Computed values

compound, symmetry, theory, result
Ru2MoAl7Co, "Cm, #8", DFT (r2SCAN), average distance from the Ru site to its 12 nearest neighbors 2.719 Å
NiLi6, "R-3m, #166", RPA@r2SCAN, formation energy 0.1 eV per atom